Calculated properties

HSE06 ΔSCF on r²SCAN+rVV10 geometries run on amorphous SiO2 after drying, with 1.4 free OH/nm² and exposed, strained Si centers, surface O atom (bonded to H and Si, and to Al of the adsorbate; 0.3 Å below the adsorbate-free surface's top heavy atom) beside intact adsorbed AlCl3, adsorbate coverage of 0.69 per nm² (remark: its lab check passed, but had no case like this; one small patch, and a learned potential made the glass; the surface is metastable, as it has a lower form; at best metastable, as a reacted form is lower) finished: core-level O 1s binding energy (from the vacuum level of the adsorbate-free surface, calibrated to one measured line) = 540.42 eV, core-level O 1s binding-energy shift (relative to the substrate's own line) = 2.26 eV